Computed values

Formula	Symmetry	Theory	Result
Sc2CO	P-6m2	PBEsol	formation energy -1.8 eV per atom
ZrSiC2	P63mc	PBE	electron effective mass 0.48 electron masses